Computed values

rhombohedral SrPdBr6 [R-3, No. 148] / PBEsol / heat of formation -1.04 eV/atom